First-principles data

Calculations on a Cl atom (bonded to 2 Hf of the surface) of reacted SiCl4 (split into Cl3Si (on Hf and O) and Cl (on Hf)) on pristine (1̄11) facet of m-HfO₂ (adsorbed at an areal density of 0.76/nm²) with r²SCAN+rVV10 (remark: other products may be lower) yield a closest Cl–Hf contact distance to the surface of 2.60 Å, a longest Cl–Hf bond length to the surface of 2.91 Å and a height z (z = 0 at the top heavy atom of the adsorbate-free surface) of 0.9 Å.